Computed values

* bilayer of α-In2Se3 (fourfold side down) on α-In2Se3 (fourfold side up) with its upper layer shifted 5/12 of the cell's long diagonal from AcBbA AbBcA stacking, at +2% biaxial strain, sites lettered from the bottom, anions in capitals, AcBbA BcCaB is at 1/3: r2SCAN+rVV10 (remark: not checked against measurements; a layer's own planes slip at some shifts, so it may keep its form only by symmetry) ΔE relative to AcBbA BcCaB stacking 11.80 meV per unit cell, vertical distance between the nearest atomic planes of adjacent layers 3.152 Å, electrostatic potential step Δφ across the slab (vacuum above minus below) 7.8 mV
* bilayer of α-In2Se3-type In2S3 (fourfold side down) on α-In2Se3-type In2S3 (fourfold side up) with its upper layer shifted 5/12 of the cell's long diagonal from AcBbA AbBcA stacking, sites lettered from the bottom, anions in capitals, AcBbA BcCaB is at 1/3: r2SCAN+rVV10 (remark: not checked against measurements; a layer's own planes slip at some shifts, so it may keep its form only by symmetry) ΔE relative to AcBbA BcCaB stacking 10.21 meV per unit cell, vertical distance between the nearest atomic planes of adjacent layers 3.083 Å, electrostatic potential step Δφ across the slab (vacuum above minus below) 17.5 mV